DFT results

We ran PBEsol on BaPdCuGa (R3m) and found that its lowest optical-branch frequency at the BZ center (negative for an imaginary mode) is 48.57 cm-1, its e-ph resistivity at 300 K (I ∥ ab) is 22.05 μΩ-cm, its c-axis resistivity due to electron-phonon scattering at 300 K is 108.3 μΩ-cm, its λ is 0.652 and its conduction-electron mean free path at 300 K is 4.390 nm.

We ran r2SCAN+D4 on Cs2SrCdCl6 (Fm-3m, #225) (+1.6% biaxial strain in the (110) plane) and found that its lowest optical-branch frequency at the BZ center (negative for an imaginary mode) is -29.77 cm-1, its direction-averaged optical dielectric constant is 2.718 and its isotropically averaged refractive index n(λ → ∞) is 1.649.

We ran PET-MAD-S 1.6 (machine-learned potential) on YNbSe4 (C2/c, #15) (-1% biaxial strain in the (010) plane) and found that its lowest optical-branch frequency at the BZ center (negative for an imaginary mode) is 58.51 cm-1.

We ran r2SCAN on In2Te (Cmcm, #63) (-1% biaxial strain in the (100) plane) and found that its lowest optical-branch frequency at the BZ center (negative for an imaginary mode) is 26.53 cm-1.

We ran rVV10 on VZrSnSe6 (R3) and found that its lowest optical-branch frequency at the BZ center (negative for an imaginary mode) is 48.48 cm-1.

When ordered Hg0.2Zn0.8S0.2Se0.8 (R3m, #160) (-0.5% biaxial strain in the (10-10) plane) is calculated with MACE-MPA-0 (machine-learned potential), the lowest optical-branch frequency at the BZ center (negative for an imaginary mode) is 22.42 cm-1.

When AuCuF6 (R-3, #148) is calculated with LDA (remark: doubtful: it relaxed to a cell whose proportions differ from the given one's by over 8%), the lowest optical-branch frequency at the BZ center (negative for an imaginary mode) is 66.32 cm-1.

We ran LDA on Sr2CaGaN3 (P4/mmm, #123) (+5.4% shear strain between [110] and [001]) and found that its lowest optical-branch frequency at the BZ center (negative for an imaginary mode) is 64.82 cm-1.

When RbO2Cl (Cmcm, #63) (-0.5% biaxial strain in the (001) plane) is calculated with r2SCAN, the lowest optical-branch frequency at the BZ center (negative for an imaginary mode) is 26.38 cm-1, the direction-averaged optical dielectric constant is 2.465 and the isotropically averaged refractive index n(λ → ∞) is 1.570.

When carbon (C) (Fd-3m, #227) (+2.25% shear strain between [001] and [110]) is calculated with PBEsol, the lowest optical-branch frequency at the BZ center (negative for an imaginary mode) is 1277 cm-1, the direction-averaged optical dielectric constant is 5.882 and the isotropically averaged refractive index n(λ → ∞) is 2.425. When unstrained C (diamond, Fd-3m) is measured, the electronic permittivity is 5.5 and the refractive index is 2.417 (white light).

We ran r2SCAN+D3(BJ) on Y2GeBr2 (R-3m, #166) and found that its lowest optical-branch frequency at the BZ center (negative for an imaginary mode) is 76.42 cm-1.

When ZnCuAg4 (C2/m) is calculated with PBEsol, the lowest optical-branch frequency at the BZ center (negative for an imaginary mode) is 52.21 cm-1.

When ordered Ga0.25Al0.75P0.5Sb0.5 (R3m, #160) (+2.4% shear strain between [11-20] and [1-100]) is calculated with r2SCAN, the lowest optical-branch frequency at the BZ center (negative for an imaginary mode) is 46.13 cm-1.

We ran MACE-MPA-0 (machine-learned potential) on Cu5Sn (R32, #155) and found that its lowest optical-branch frequency at the BZ center (negative for an imaginary mode) is 79.17 cm-1.

When YSc3Al4Si4 (Cm, #8) is calculated with SevenNet-0 (machine-learned potential), the lowest optical-branch frequency at the BZ center (negative for an imaginary mode) is 114.4 cm-1.

When ordered CuIn0.5Al0.5S2 (I-42m, #121) (-4.5% uniaxial strain along [001], other dimensions held) is calculated with HISS, the lowest optical-branch frequency at the BZ center (negative for an imaginary mode) is 76.29 cm-1.

We ran r2SCAN+D3(BJ) on ZrTi2Se6 (R-3, #148) (+1.5% biaxial strain in the (0001) plane) and found that its lowest optical-branch frequency at the BZ center (negative for an imaginary mode) is 69.32 cm-1.

When HfMo2Si6 (C222, #21) is calculated with PBEsol, the lowest optical-branch frequency at the BZ center (negative for an imaginary mode) is 131.6 cm-1.

We ran PBEsol on La2AsO2 (I4/mmm, #139) and found that its lowest optical-branch frequency at the BZ center (negative for an imaginary mode) is 78.85 cm-1.

We ran r2SCAN on SrPbCdO2Cl2 (Cm, #8) and found that its lowest optical-branch frequency at the BZ center (negative for an imaginary mode) is 60.95 cm-1, its direction-averaged optical dielectric constant is 3.875 and its isotropically averaged refractive index n(λ → ∞) is 1.968.

When LiNbO3-type ZnTiO3 (R3c) (+1.6% uniaxial strain along [1-100], other dimensions held) is calculated with PBEsol, the lowest optical-branch frequency at the BZ center (negative for an imaginary mode) is 117.4 cm-1, the direction-averaged optical dielectric constant is 6.143 and the isotropically averaged refractive index n(λ → ∞) is 2.478.

We ran PET-MAD-S 1.6 (machine-learned potential) on Mg3AgZn2 (P4/mmm, #123) and found that its lowest optical-branch frequency at the BZ center (negative for an imaginary mode) is 89.15 cm-1.

We ran MACE-MPA-0 (machine-learned potential) on tetragonal BaPbO3 (I4/mcm) (-2% biaxial strain in the (100) plane) and found that its lowest optical-branch frequency at the BZ center (negative for an imaginary mode) is -82.82 cm-1.

We ran PBEsol on Pd3ZnO6 (Cmmm, #65) and found that its lowest optical-branch frequency at the BZ center (negative for an imaginary mode) is 97.00 cm-1, its κ_l,avg (300 K) is 17.72 W m⁻¹ K⁻¹ and its Tr(κ_L)/3 at 300 K with zero isotopic mass variance is 18.33 W m⁻¹ K⁻¹.

We ran r2SCAN on In3Ga2Al2P7 (I-4m2, #119) and found that its lowest optical-branch frequency at the BZ center (negative for an imaginary mode) is 51.13 cm-1, its κ_l,avg (300 K) is 27.38 W m⁻¹ K⁻¹, its lattice thermal conductivity κ_⊥ (normal to c) at 300 K is 33.00 W m⁻¹ K⁻¹ and its Tr(κ_L)/3 at 300 K with zero isotopic mass variance is 27.74 W m⁻¹ K⁻¹.

We ran PBEsol on Ca4Sn2SeO7 (Pm, #6) and found that its lowest optical-branch frequency at the BZ center (negative for an imaginary mode) is 75.83 cm-1.

We ran r2SCAN on BaSrMgMoO6 (F-43m, #216) (at 5 GPa) and found that its lowest optical-branch frequency at the BZ center (negative for an imaginary mode) is 10.63 cm-1, its direction-averaged optical dielectric constant is 4.512, its isotropically averaged refractive index n(λ → ∞) is 2.124 and its birefringence n_∥ − n_⊥ relative to the optic axis is 0.000.

When LaCu2InO4 (P-3m1, #164) is calculated with r2SCAN, the lowest optical-branch frequency at the BZ center (negative for an imaginary mode) is 30.16 cm-1.

We ran PBEsol on LaGaSe2 (Pmn21) and found that its lowest optical-branch frequency at the BZ center (negative for an imaginary mode) is 53.83 cm-1, its direction-averaged optical dielectric constant is 12.81 and its isotropically averaged refractive index n(λ → ∞) is 3.579.

We ran r2SCAN on AlB2N3 (Imm2, #44) (at 4 GPa) and found that its lowest optical-branch frequency at the BZ center (negative for an imaginary mode) is 367.6 cm-1, its κ_l,avg (300 K) is 161.6 W m⁻¹ K⁻¹ and its Tr(κ_L)/3 at 300 K with zero isotopic mass variance is 172.4 W m⁻¹ K⁻¹.

We ran SOGGA on tetragonal SrCuO2 (+6.75% shear strain between [110] and [001]) and found that its lowest optical-branch frequency at the BZ center (negative for an imaginary mode) is 133.3 cm-1.

We ran r2SCAN on Sc4TiO8 (C2/m, #12) (+1.5% biaxial strain in the (010) plane) and found that its lowest optical-branch frequency at the BZ center (negative for an imaginary mode) is -195.5 cm-1, its direction-averaged optical dielectric constant is 4.426 and its isotropically averaged refractive index n(λ → ∞) is 2.104.